Computed values

Be2Al3BS8 [P-4, No. 81] by time-dependent r²SCAN → energy loss at the strongest EEL peak by time-dependent density functional theory 20.1 eV
SnN2 [Pa-3, No. 205] by time-dependent r²SCAN → energy loss at the strongest EEL peak by time-dependent density functional theory 21.5 eV
rutile-type iridium oxide by time-dependent r²SCAN → energy loss at the strongest EEL peak by time-dependent density functional theory 32.8 eV
WRe8C [P-6m2, No. 187] by time-dependent r²SCAN → energy loss at the strongest EEL peak by time-dependent density functional theory 28.3 eV
orthorhombic MoRuP by time-dependent r²SCAN → energy loss at the strongest EEL peak by time-dependent density functional theory 25.5 eV
MoRe4B3 [Cmcm, No. 63] by time-dependent r²SCAN → energy loss at the strongest EEL peak by time-dependent density functional theory 28.2 eV
Sr2Ir2O7 [Fd-3m, No. 227] by time-dependent r²SCAN → energy loss at the strongest EEL peak by time-dependent density functional theory 32.7 eV
V2W3Si3C [P63/mcm, No. 193] by time-dependent r²SCAN → energy loss at the strongest EEL peak by time-dependent density functional theory 23.0 eV